When the a-HfO2–crystalline Ti3TaN4 interface, interfacial oxygen 4.5 nm⁻² is calculated with r²SCAN with HSE06 band edges (remark: a learned potential made the glass; doubtful), the hole Schottky barrier is 3.182 eV. When a silver/gallium antimonide (110) Schottky junction is calculated with r2SCAN, the interfacial energy is 0.64 J/m2. Measurements on W on ZnO find a Schottky barrier for electrons of 0.49 eV ((0001) face, UV ozone cleaned, air exposed; ideality factor 3.2, I-V). When a tungsten/zinc oxide (10-10) Schottky junction is calculated with r²SCAN with HSE06 band edges (remark: this method failed its lab check), the electron Schottky barrier is 0.07 eV and the hole Schottky barrier is 2.43 eV. When substitutional Zr on the Pt site at the PtSi(110)/Si0.5Ge0.5(111) interface (impurity sheet density 1.25×10¹⁴ cm⁻²) is calculated with r2SCAN (remark: another sort of site lies lower; the Fermi level reaches a band edge; an idealized interface; this method failed its lab check), the ΔSBH for electrons (doped − undoped) is -0.02 eV. We ran r2SCAN on a PtZn/4H-SiC (0001) Schottky junction and found that its interfacial energy is 1.27 J/m2. When InGaAs2 (112) [zincblende (110)] on a copper aluminum ditelluride (110) substrate, fit 2 is calculated with r²SCAN+rVV10 (remark: not checked against measurements), the VBO (InGaAs2 − CuAlTe2) is -0.22 eV and the CBO (InGaAs2 − CuAlTe2) is -1.54 eV. We ran r²SCAN+rVV10 on P6/mmm LaGa2(10-11) on F-43m InP(110) (remark: this method failed a lab check: work of separation) and found that its work of separation (WoS) is 1.53 J/m2. When lithium telluride (111) on a titanium dioxide (112) (I4_1/amd) substrate is calculated with r²SCAN+rVV10 with HSE06 band edges, the VBO (Li2Te − TiO2) is 3.35 eV and the CBO (Li2Te − TiO2) is 2.68 eV. When YMg (110) grown on aluminum nitride (11-20) is calculated with r²SCAN+rVV10 (remark: this method failed a lab check: work of separation), the work of separation (WoS) is 2.01 J/m2. We ran r²SCAN+rVV10 on MgCu2 (111) grown on Ge2ON2 (110) (remark: this method failed a lab check: work of separation) and found that its work of separation (WoS) is 2.64 J/m2. We ran r2SCAN on a-Ta0.6Al0.4O2.1 on an InGaAs2 substrate (remark: a learned potential made the glass; this method failed its lab check) and found that its volumetric mass density of the gate dielectric is 5.587 g/cc and its insulator ε_∞ is 3.299. We ran r²SCAN+rVV10 with HSE06 band edges on the titanium carbide (100)/1L tin monosulfide contact (remark: this method failed a lab check: a barrier's change between two contacts, against spectra) and found that its electron Schottky barrier is 1.405 eV and its hole Schottky barrier is 0.733 eV. When Al0.25Ga0.75N/Al0.6875Ga0.3125N on GaN(0001) is calculated with HSE06+SOC (remark: this method failed a lab check: barrier for holes), the VBO (Al0.25Ga0.75N − Al0.6875Ga0.3125N) is 0.220 eV. When P4/mmm FePt(001) on Fd-3m MgAl2O4(110) is calculated with r²SCAN+rVV10 (remark: this method failed a lab check: work of separation), the work of separation (WoS) is 1.61 J/m2. When lanthanum yttrium oxide (100) grown on tungsten carbide (10-10) is calculated with r²SCAN+rVV10 (remark: an idealized interface; this method failed its lab check), the reciprocal of the relaxed-ion interface capacitance per unit area is 0.8 m²/F and the extra SiO₂-equivalent thickness with electronic and lattice screening is 0.3 Å. When a ZrPt3/Cd2SeTe (001) Schottky junction is calculated with r²SCAN with HSE06 band edges (remark: this method failed its lab check), the electron Schottky barrier is 0.02 eV and the hole Schottky barrier is 1.07 eV. We ran r²SCAN with HSE06 band edges on a Ca5Ge3/silicon (110) Schottky junction and found that its electron Schottky barrier is 0.61 eV and its hole Schottky barrier is 0.51 eV. When Al1 As2 In1 (P-4m2, No. 115) is calculated with r2SCAN (remark: a coarse k-mesh leaves it low), the ε_∞ is 9.5. When a thallium/Cd2SeTe (110) Schottky junction is calculated with r²SCAN with HSE06 band edges (remark: this method failed a lab check: a barrier's change between two contacts on one III–V crystal; this method failed a lab check: a barrier's change between two nitrides or other such compounds on Si or Ge), the electron Schottky barrier is -0.02 eV and the hole Schottky barrier is 1.12 eV. We ran r²SCAN+rVV10 on P42/n Hf3Ge(110) on R-3c NdAlO3(10-14) and found that its smallest cross-interface atomic separation is 2.05 Å and its interface dipole barrier is 0.36 eV. When nickel disilicide (111) grown on tetragonal yttrium disilicide (103) is calculated with r²SCAN+rVV10, the work of separation (WoS) is 2.04 J/m2, the smallest cross-interface atomic separation is 2.30 Å and the contact potential difference V_CPD is 0.34 eV. We ran r²SCAN+rVV10 with HSE06 band edges on Fm-3m ZrO2(111) on Pn-3m Cu2O(111) and found that its VBO (ZrO2 − Cu2O) is -2.29 eV and its CBO (ZrO2 − Cu2O) is 0.76 eV. When a TaSn2/SiGe (001) Schottky junction is calculated with r2SCAN, the interfacial energy is 0.87 J/m2. We ran r2SCAN on the fluorine interstitial at the interface between SiO2 and the Si0.5Ge0.5(001) substrate (impurity sheet density 0.81×10¹⁴ cm⁻²) (remark: another sort of site lies lower; includes band bending; an idealized interface; this method failed its lab check) and found that its ΔV_dopant (electron energy, SiO2 − Si0.5Ge0.5) is 0.26 eV.